Within PBEsol+SOC, VCo3 (space group Pm-3m) is found to have a density of electronic states g(E) within roughly 0.4 eV on either side of the Fermi level of 1.022 states/eV per atom.

Within OFR2, Ca2GaGe2Rh6Sn (space group #187) is found to have a density of electronic states g(E) within roughly 0.4 eV on either side of the Fermi level of 0.486 states/eV per atom.

BaZn (space group Cmcm) was studied in MS2, where its density of electronic states g(E) within roughly 0.4 eV on either side of the Fermi level equals 0.916 states/eV per atom and its E − E(CsCl-type) equals -35.21 meV atom⁻¹.

YbAg2Si2 (space group Fmmm) was studied in PBEsol, where its density of electronic states g(E) within roughly 0.4 eV on either side of the Fermi level equals 2.414 states/eV per atom and its maximum phonon frequency at Γ (simulation cell) equals 486.9 cm⁻¹.

Within PBEsol, Sn2TiZr5 (space group #139) is found to have a density of electronic states g(E) within roughly 0.4 eV on either side of the Fermi level of 1.257 states/eV per atom, a VRH shear modulus G of 31.56 GPa, a polycrystalline Young's modulus (Hill) of 86.42 GPa, a maximum phonon frequency at Γ (simulation cell) of 212.8 cm⁻¹, an enthalpy of mixing ΔH_mix from the Pm-3m end members Ti3Sn and Zr3Sn of 17.20 meV atom⁻¹ and a Poisson's ratio (Hill) of 0.369.

Within BLYP, Co6MnSi4V (space group #12) is found to have a density of electronic states g(E) within roughly 0.4 eV on either side of the Fermi level of 0.751 states/eV per atom, a spin polarisation in the vicinity of the Fermi level of -1.34 % and a largest atomic spin magnetic moment of 2.999 Bohr magnetons.

Within v2-sregTM, Ta2Nb3HfC6 (space group P3m1) (on the lattice of Ta2Nb3VC6) is found to have a density of electronic states g(E) within roughly 0.4 eV on either side of the Fermi level of 0.306 states/eV per atom.

Within vdW-DF2, MoS4Zr (space group #59) is found to have a density of electronic states g(E) within roughly 0.4 eV on either side of the Fermi level of 0.595 states/eV per atom.

Co6HfSc4Ta (space group #139) was studied in HSE06, where its density of electronic states g(E) within roughly 0.4 eV on either side of the Fermi level equals 0.325 states/eV per atom, its spin polarisation in the vicinity of the Fermi level equals 35.84 % and its largest atomic spin magnetic moment equals 1.581 Bohr magnetons.

N2TiY (space group #12) was studied in WC, where its density of electronic states g(E) within roughly 0.4 eV on either side of the Fermi level equals 0.337 states/eV per atom.

As6Ge3HgZn2 (space group #5) was studied in r2SCAN+SOC, where its density of electronic states g(E) within roughly 0.4 eV on either side of the Fermi level equals 0.101 states/eV per atom.

HfMoS8Ti2 (space group #156) was studied in r2SCAN+rVV10, where its density of electronic states g(E) within roughly 0.4 eV on either side of the Fermi level equals 0.265 states/eV per atom.